rev-vdW-DF2 predicts that Ru(CH3NC(CH3)NCH2) bound to the mixed Al–Ru termination of RuAl(110) has an adsorbate C–H bond length of 1.23 angstrom, a d_max(C-N) within the adsorbate of 1.47 angstrom, a carbon–carbon bond length in the adsorbate of 1.50 angstrom and an adsorbate Ru–N bond length of 2.02 angstrom.